First-principles data

HSE06 ΔSCF on r2SCAN+rVV10 geometries predicts that a C atom (bonded to O and 2 C) of intact adsorbed acetylacetone (enol) on hydroxylated monoclinic HfO2(-111) surface (2.3 terminal OH/nm², 2.3 bridging OH/nm²) (coverage 0.76 per nm²) (remark: its lab check passed, but had no case like this; at best metastable, as a reacted form is lower; a bond of the surface opens) has a core-level C 1s binding energy (from the vacuum level of the adsorbate-free surface, calibrated to one measured line) of 291.27 eV. r²SCAN predicts that an In atom (neighbours O at 2.11, 2.15, 2.18, 2.34 and 2.39 Å; H at 1.91 Å; nearest metal Ga at 2.99 Å; 1.91 Å from the defect) at an O vacancy holding one H (charge 0; as H on metal; the missing O was bonded to 2 In and 2 Zn; nearest metals Zn at 1.9 Å, In at 2.0 Å, In at 2.5 Å, Zn at 2.8 Å and In at 3.5 Å) in amorphous InGaZnO4 (cooled at 270 K/ps) (remark: not checked against measurements; a learned potential made the glass; this method's Ga and In couplings were 30 to 70% too small in two measured radicals; the isotropic part lacks core polarization; this form is never the stable one in HSE06) has an isotropic ¹¹⁵In hyperfine coupling of -14.7 MHz, a principal ¹¹⁵In hyperfine value (smallest in size) of -10.3 MHz, a principal ¹¹⁵In hyperfine value (middle in size) of -16.7 MHz and a principal ¹¹⁵In hyperfine value (largest in size) of -16.9 MHz. rev-vdW-DF2 predicts that NO on Mo(111) has a zero-point energy change on adsorption of 0.04 eV, a net Bader charge on the adsorbate of -1.40 e, a work function change on adsorption (one adsorbate per 1.2 nm²) of 0.19 eV and a highest harmonic wavenumber of the adsorbate of 798 cm-1. r2SCAN ΔSCF on r2SCAN+rVV10 geometries predicts that an N atom (bonded to 2 C and Si, and to Ru of the surface; one of 2 alike) of intact adsorbed SiMe2(NMe2)2 on bare RuAl(110) surface (coverage 1.00 per nm²) (remark: its lab check passed, but had no case like this; the hole is probably overscreened in this small cell) has a core-level N 1s binding energy (from the Fermi level, calibrated to one measured line) of 399.63 eV.